Computed values

DFT-r2SCAN run on rubidium strontium plutonium oxide Rb2SrPu3O12 (space group P-1) finished: nearest neighbours (Pu–O) = 1.78 Å, nearest neighbours (Sr–O) = 2.65 Å, nearest neighbours (Rb–O) = 2.76 Å
DFT-r2SCAN run on Pd-Au-Al compound PdAuAl4 (space group P4/mmm) finished: nearest neighbours (Pd–Al) = 2.55 Å, nearest neighbours (Au–Al) = 2.61 Å